DFT results

| Crystal | Symmetry | Case | Theory | Remark | Result | experiment |
|---|---|---|---|---|---|---|
| Co$_{3}$NiAs$_{12}$ (cobalt nickel arsenide) | R$\bar{3}$ | - | r2SCAN meta-GGA | - | crystal density 6.75 g/cm^3; E$_{hull}$ (compound itself excluded from the hull) 15 meV atom⁻¹; atomization energy per atom 3.58 eV per atom; DOS(E$_{F}$) 0.29 per eV per atom | - |
| AuVO$_{4}$ (gold vanadium oxide) | P4/n | - | r2SCAN meta-GGA | - | formation enthalpy -1.48 eV per atom | - |
| B$_{4}$N$_{4}$NiPd$_{3}$Sr$_{4}$ | Pm | - | r2SCAN meta-GGA | - | formation enthalpy -0.70 eV per atom | - |
| La-Os compound La$_{2}$Os | Pnma | (0 1 0)-oriented surface | r2SCAN meta-GGA | - | vacuum work function 2.60 eV | - |
| Rb$_{2}$Zn$_{2}$HfS$_{5}$ (rubidium zinc hafnium sulfide) | Cmcm | - | r2SCAN meta-GGA | - | bulk elastic modulus 35 GPa | - |
| Mg-Pd-In compound MgPd$_{2}$In | I4/mmm | - | r2SCAN meta-GGA | - | crystal density 8.80 g/cm^3; E$_{hull}$ (compound itself excluded from the hull) -11 meV atom⁻¹; atomization energy per atom 3.78 eV per atom; DOS(E$_{F}$) 0.34 per eV per atom | - |
| NaBiTe$_{2}$ (sodium bismuth telluride) | C2/c | - | HSE06 with spin-orbit coupling | - | calculated energy gap 0.33 eV | - |
| Cu3VSe4 | P-43m | - | r2SCANh | - | formation enthalpy -0.62 eV per atom | - |
| NiAs-type MgTe | P6$_{3}$/mmc | - | r2SCAN+rVV10 | - | formation enthalpy -1.01 eV per atom | MgTe (wurtzite (B4), P63mc): formation enthalpy = -1.08 eV/atom (298 K) |
| S$_{5}$Te$_{4}$ | C2 | - | r2SCAN+rVV10 | - | bulk elastic modulus 20 GPa | - |
| GdHg$_{8}$P$_{15}$ (gadolinium mercury phosphide) | P1 | - | r2SCAN+rVV10 | the magnetic order is undecided | net magnetic moment μ 0.29 μB per atom | - |
| O$_{9}$Si$_{4}$Sr | P$\bar{6}$c2 | - | r2SCAN meta-GGA | - | crystal density 3.43 g/cm^3; E$_{hull}$ (compound itself excluded from the hull) 32 meV atom⁻¹; atomization energy per atom 6.37 eV per atom | - |
| La$_{3}$Fe$_{5}$O$_{12}$ (lanthanum iron oxide) | Ia$\bar{3}$d | - | r2SCAN+U | - | shear modulus 69 GPa; Young's modulus 179 GPa | - |
| CaMgP$_{8}$ (calcium magnesium phosphide) | P$\bar{1}$ | - | r2SCAN+rVV10 | - | bulk elastic modulus 59 GPa | - |
| (1 0 0)-oriented ordered ReGa$_{0.5}$Al$_{0.5}$Si surface | Pmma | - | r2SCAN meta-GGA | - | surface energy σ 2.25 J/m² | - |
| RbThS$_{2}$ (rubidium thorium sulfide) | R$\bar{3}$m | - | r2SCAN meta-GGA | - | net magnetic moment μ 0.00 μB per atom | - |